[r²SCAN] Fe2CaS4 (I422, no. 97): magnetic moment per atom = 0.00 Bohr magnetons per atom